According to r²SCAN+rVV10, the reaction Ru(tmm)(CO)3 → C7H5O3Ru* + H* (by C-H scission; Ru(tmm)(CO)3 = tricarbonyl(trimethylenemethane)ruthenium) at a full inhibitor layer of hexafluoroacetylacetone (enol) (bound by Hhfac → C5HO2F6* + ½ H2; 2.5 per nm²), less one molecule per cell, on bare (0001) face of ruthenium (cell footprint 1.57 nm²) (remark: the inhibitors move aside, over an unknown barrier) has a Bader net atomic charge of the reacting C at the saddle point of -0.37 e and a Bader net atomic charge of the reacting H at the saddle point of -0.01 e.
At the r²SCAN+rVV10 level, the reaction LaCp3 → C15H14La* + H* (by C-H scission, on the surface's metal atoms; LaCp3 = tris(cyclopentadienyl)lanthanum) at a full inhibitor layer of aniline (bound by aniline → C6H6N* + ½ H2; 4.5 per nm²), less one molecule per cell, on TiN (100), bare (cell footprint 1.78 nm²) shows a Bader net atomic charge of the reacting C at the saddle point of -0.48 e and a Bader net atomic charge of the reacting H at the saddle point of 0.39 e.
According to r²SCAN+rVV10, the reaction O-H* + HfCp(OMe)3 → O-Hf(OMe)3* + CpH (HfCp(OMe)3 = (cyclopentadienyl)trimethoxohafnium) at a full inhibitor layer of acetylacetone (enol) (bound by Hacac + OH* → C5H7O2* + H2O; 3.3 per nm²), less one molecule per cell, on a-HfO2 (6.7 OH/nm²) (cell footprint 1.19 nm²) (remark: one patch of a glass that a learned potential made) has a Bader net atomic charge of the reacting C at the saddle point of -0.38 e.